DFT (r2SCAN) gives elemental ruthenium (Ru) (space group Fm$\bar{3}$m) (under hydrostatic tension) (remark: run without spin, though a magnetic state lies lower at the highest stress) a distance between the Ru-Ru neighbours that the load stretches most (at 0% mean linear strain) of 2.676 Å, a distance between the Ru-Ru neighbours that the load stretches most (at 0.8% mean linear strain) of 2.698 Å and a distance between the Ru-Ru neighbours that the load stretches most (at 2% mean linear strain) of 2.730 Å.
DFT (r2SCAN) gives RuSi (space group Pm-3m) (in shear on (110) along [1-10], other stresses relaxed) (remark: past the first instability in r2SCAN) a distance between the Ru-Ru neighbours that the load stretches most (at 14% shear strain) of 3.153 Å, a distance between the Ru-Ru neighbours that the load stretches most (at 15.9% shear strain) of 3.194 Å, a distance between the Ru-Ru neighbours that the load stretches most (at 17.5% shear strain) of 3.228 Å, a distance between the Ru-Ru neighbours that the load stretches most (at 19.2% shear strain) of 3.266 Å and a distance between the Ru-Ru neighbours that the load stretches most (at 21% shear strain) of 3.305 Å.